DFT results

compound, symmetry, system, functional, remark, highest phonon wavenumber at q = 0 (without LO–TO splitting) [cm-1]
rhombohedral HgZn4Te5, R3m, at 0.5 GPa, PBEsol, without LO-TO splitting, 197